Computed values

- a-InGaZnO4 (6.9 OH/nm²), surface Zn atom (bonded to 5 O; 2.5 Å below the adsorbate-free surface's top heavy atom) beside reacted AlMe3 (split into C2H6Al (on O) and CH3 (on Ga)), coverage 0.86 per nm²: HSE06 ΔSCF on r2SCAN+rVV10 geometries (remark: its lab check passed, but had no case like this; one small patch, and a learned potential made the glass; the surface is metastable, as it has a lower form; other products may be lower) core-level Zn 2p3/2 binding-energy shift (relative to the substrate's own line) 0.07 eV
- ZB GaAs, Ga-site Zr (Zr_Ga), charge +1, atom: As with 4 Ga at 2.45 to 2.46 Å, 4.7 Å from the defect: PBEsol ΔSCF on r2SCAN geometries (remark: such values missed their lab check; one k-point can split like atoms by about 0.3 eV) core-level As 3d binding-energy shift (relative to the perfect crystal) 0.20 eV
- InMe3 adsorbed on hydroxylated monoclinic HfO2(001), with 7.6 bridging OH per nm², coverage 0.95 per nm², intact: RPBE-D3//r2SCAN+rVV10 (remark: not checked against measurements) adsorption energy (negative if bound) -0.87 eV
- the reaction AlH3F* → AlH2F* + H* on Al/Rh-terminated RhAl(110): rev-vdW-DF2 Al-H distance in the transition state (breaking bond) 2.60 Å, magnitude of the transition state's imaginary frequency (rigid slab) 332 cm-1, net Bader charge on the adsorbate in the transition state -0.12 e, zero-point correction to the forward barrier -0.05 eV
- wurtzite AlN (space group P6_3mc), H-C pair (H_i–C_N), charge +1, spin 1/2, about Cs symmetry, nucleus: C with 1 H at 1.10 Å and 4 Al at 2.00 to 2.22 Å, part of the defect and with the most spin: r2SCAN on HSE06 geometries net spin on the atom (in its Voronoi cell) 0.531 electrons
- gaseous GaMe(OH)2⁻, doublet, anion of: dihydroxo(methyl)gallium: ωB97X-D3(BJ) Ga-C distance 2.021 Å, shortest Ga-O distance (center to ligand) 1.876 Å, longest Ga-O distance (center to ligand) 1.892 Å, smallest C-Ga-O angle 108 degrees, largest C-Ga-O angle 113 degrees, O-Ga-O angle 104 degrees
- single Mo impurity atom in glassy SiOₓ with x = 1.5, charge 0, mean over cells' lowest sites: DFT (r2SCAN) (remark: the glass is a bond-switching model) net spin moment 0 μB
- H at the Mo(110)/α-Al2O3(0001) coincidence interface with Al-terminated α-Al2O3, one solute atom per 0.77 nm², matched at 11:4 surface cells, rotated by 7.1°, Al2O3 strained by 2.4% and -3.9%: DFT (PBEsol) (remark: not checked against measurements; an idealized interface, with no sites tried inside the Al2O3; the cell's two interfaces act on each other across the thin layer) segregation energy from an interstitial site in bulk Mo (negative if bound) (most stable site) -1.21 eV
- amorphous Si3N4 with 4.3 NH2 and 4.3 NH per 100 Å² of surface, reaction N-H* + Mo(NMe2)4 → N-Mo(NMe2)3* + HNMe2 (Mo(NMe2)4 = tetrakis(dimethylamido)molybdenum) at a full inhibitor layer of acetic acid (bound by AcOH + NH2* → C2H3O2* + NH3; 4.3 per nm²), 1.16 nm² cell: optB88-vdW//r2SCAN+rVV10 (remark: not checked against measurements; its edge-sharing tetrahedra may be unusually reactive; its electronic state is in doubt; one patch of a glass that a learned potential made; the slab has a lower form) reaction energy (from the separated reactants to the adsorbed products) 0.51 eV, reaction energy (from the separated reactants to the separated products) 0.38 eV
- Si0.5Ge0.5(100)-(2×1), with one H on each dimer atom, etch step (*Si)SiF3 + HF(g) + H2O(g) → *SiH + H2O(g) + SiF4(g) (HF breaking the last Si-Si back bond, with H2O as the proton's relay; once the site has reacted with 2 HF), at the Si that starts bonded to F at 1.58, F at 1.59, F at 1.59 and Si at 2.33 Å, whose 2.33 Å bond breaks, 1.22 nm² cell: RPBE//r2SCAN+rVV10 (remark: r2SCAN+rVV10 missed its lab check on barriers; a higher saddle may lie on the way; one random arrangement of the alloy; the saddle covers only a later part of the step) activation barrier (from the adsorbed state) 1.95 eV, transition-state energy (relative to the separated reactants) 1.62 eV
- bare (100) face of TiN, W(CO)6 adsorbed, 1.16 nm² cell: optB88-vdW//r2SCAN+rVV10 (remark: not checked against measurements) molecular adsorption energy (negative if bound) -1.37 eV
- one Se atom on free-standing monolayer h-BN with a single N vacancy, the relaxed defect's two sides differ, and one is called the upper, at the transition state for passing through: r2SCAN+rVV10 height above the sheet's mid-plane 0.06 Å, Bader charge of Se -1.25 e, magnetic moment in the PAW sphere of Se 0.01 μB, shortest distance from the guest Se to the sheet's B 1.82 Å, largest displacement of an atom of the sheet 1.74 Å, deformation energy of the sheet 3.61 eV